Computed values

DFT (LDA) run on intermetallic Y6PdCu5 (space group Cmmm, orthorhombic), Mn_{Cu} defect (site 2 of 3), 1 in 15 (remark: doubtful: it includes the strain energy of another functional's geometry) finished: substitution energy = 1.68 eV
MS0 run on GeSi5 (space group Amm2, orthorhombic), Sn_{Ge} defect, 1 in 12 (remark: doubtful: it includes the strain energy of another functional's geometry) finished: substitution energy = 0.64 eV
DFT-PBEsol run on CdGa2O4 (space group P-42m), Zn substituting for Ga, 1 in 8 finished: substitution energy = 3.13 eV
DFT (r2SCAN) run on intermetallic ScPt6Zn (space group P4/mmm, tetragonal), Ag_{Zn} defect, 1 in 4 finished: substitution energy = 1.74 eV
hybrid DFT (HSE06) run on Nb2Si3C5 (space group P3m1), Ge substituting for C (site 3 of 5), 1 in 20 finished: substitution energy = 3.08 eV
r2SCAN+D3(BJ) run on intermetallic Cu11Ga3 (space group Pm, monoclinic), Cd_{Ga} defect (site 1 of 2), 1 in 6 finished: substitution energy = 0.80 eV
optB88-vdW run on AlIn3P2As2 (space group Cmm2, orthorhombic), Sn_{As} defect, 1 in 8 (remark: doubtful: it includes the strain energy of another functional's geometry) finished: substitution energy = 1.69 eV
hybrid DFT (HSE06) run on ilmenite-type ZnGeO3, Cd_{Zn} defect, 1 in 8 (remark: doubtful: it includes the strain energy of another functional's geometry) finished: substitution energy = 1.13 eV
DFT-PBEsol run on Zn2SnSiP4 (space group I-4), Ge substituting for Si, 1 in 5 finished: substitution energy = 0.43 eV
hybrid DFT (HSE06) run on intermetallic NbPd2Al (space group P4/mmm, tetragonal), Ge_{Al} defect, 1 in 8 finished: substitution energy = 1.44 eV
BEEF-vdW run on intermetallic TaWMoCo9 (space group R3m, rhombohedral), Zr_{Ta} defect, 1 in 4 finished: substitution energy = 0.18 eV
r2SCAN+rVV10+SOC run on AgLaSeTe (space group P21/c, monoclinic), I_{Te} defect, 1 in 8 (remark: doubtful: it includes the strain energy of another functional's geometry) finished: substitution energy = 0.52 eV
DFT-PBEsol run on calcium vanadium oxide (Ca3V2O8) (space group C2/m, monoclinic), Ta_{V} defect, 1 in 8 (remark: doubtful: the cell isn't fully relaxed) finished: substitution energy = -0.53 eV
DFT (r2SCAN) run on K5HBr4 (space group I4/mmm), Cs substituting for K (next to 6 Br), 1 in 15 finished: substitution energy = 0.25 eV
hybrid DFT (HSE06) run on Pt3Al (space group I4/mcm), Si substituting for Al, 1 in 8 finished: substitution energy = 0.89 eV
DFT (r2SCAN) run on NbCs2ClI5 (space group I4mm, tetragonal), F_{Cl} defect, 1 in 4 finished: substitution energy = -1.98 eV
PET-OMat-S (machine-learned potential) run on barium tin oxide (BaSnO3) (space group Imma, orthorhombic), Sr_{Ba} defect, 1 in 6 (remark: doubtful) finished: substitution energy = -0.03 eV
hybrid DFT (HSE06) run on TiHfAsP (space group P63mc, hexagonal), Te_{P} defect, 1 in 8 finished: substitution energy = 2.36 eV
DFT-PBEsol run on ZrMn2Pd9 (space group P4/mmm), Ag substituting for Pd (site 4 of 4), 1 in 18 finished: substitution energy = 0.49 eV
hybrid DFT (HSE06) run on Ga4InP2Sb3 (space group Cm, monoclinic), Si_{Ga} defect (next to 1 P and 3 Sb), 1 in 12 (remark: doubtful: it includes the strain energy of another functional's geometry) finished: substitution energy = 1.61 eV
DFT (LDA) run on magnesium tin zinc oxide (MgSnZn2O4) (space group Cm, monoclinic), Au_{Zn} defect (site 2 of 2), 1 in 8 (remark: doubtful: it includes the strain energy of another functional's geometry) finished: substitution energy = 3.68 eV
SevenNet-l3i5 (machine-learned potential) run on Mo2S3Se (space group R3m, rhombohedral), I_{Se} defect (site 1 of 2), 1 in 6 (remark: doubtful: it includes the strain energy of another functional's geometry) finished: substitution energy = 1.21 eV
MACE-MPA-0 (machine-learned potential) run on VRb2Cl5Br (space group I4mm, tetragonal), Ta_{V} defect, 1 in 4 finished: substitution energy = -1.62 eV
PET-OMat-S (machine-learned potential) run on intermetallic Au3Cd5 (space group C2/c, monoclinic), Zn_{Cd} defect (6-fold site), 1 in 20 finished: substitution energy = -0.08 eV
GAM run on Pt3Si (space group C2/m), Ni substituting for Pt (site 1 of 3), 1 in 24 (remark: doubtful: it includes the strain energy of another functional's geometry) finished: substitution energy = 0.03 eV
hybrid DFT (HSE06) run on ReI3 (space group P21/m), S substituting for I (site 3 of 6), 1 in 18 (remark: doubtful: it includes the strain energy of another functional's geometry) finished: substitution energy = 1.01 eV
DFT (r2SCAN) run on Be2Ge2PAs3 (space group C2, monoclinic), Sn_{Ge} defect, 1 in 8 finished: substitution energy = 0.20 eV
DFT (r2SCAN) run on 211 MAX phase AlNb2C, F_{C} defect, 1 in 8 finished: substitution energy = 0.38 eV
MACE-MPA-0 (machine-learned potential) run on intermetallic Ag5Cu (space group P-3m1, trigonal), Mn_{Cu} defect, 1 in 4 finished: substitution energy = 0.20 eV
BEEF-vdW run on Ga6P2AsSb3 (space group P3m1, trigonal), Se_{Sb} defect (site 2 of 3), 1 in 9 (remark: doubtful) finished: substitution energy = -0.46 eV
TM run on sodium gallium chloride (NaGaCl4) (space group P212121, orthorhombic), K_{Na} defect, 1 in 4 (remark: doubtful: it includes the strain energy of another functional's geometry) finished: substitution energy = -0.51 eV
hybrid DFT (HSE06) run on L12 Ni3Sn (space group Pm-3m), Y substituting for Sn, 1 in 8 finished: substitution energy = -0.12 eV